crystal	symmetry	system	theory	V/N [Å³ per atom]
ScPb2SbO6	Imm2	-0.8% biaxial strain in the (100) plane	PET-MAD-S 1.6 (machine-learned potential)	13